Computed values

r2SCAN meta-GGA run on RbBO2 (R-3c) finished: in-plane (ab) electron effective mass = 0.64 mₑ, conduction-band effective mass along c = 0.41 mₑ